Calculated properties

HSE06 on r2SCAN geometries predicts that an O atom (bonded to 2 In, 1 Ga and 1 Zn; 3.67 Å from the defect) at interstitial H (charge -1; as a hydroxyl; nearest metals Ga at 2.6 Å, Zn at 2.6 Å, Zn at 2.8 Å, In at 2.9 Å and In at 3.1 Å) in amorphous InGaZnO4 (remark: such values missed their lab check; a learned potential made the glass; metals trap two of the electrons, and in HSE06 such forms are almost never as stable as charge +1) has a quadrupole coupling C_Q of ¹⁷O of 4.11 MHz.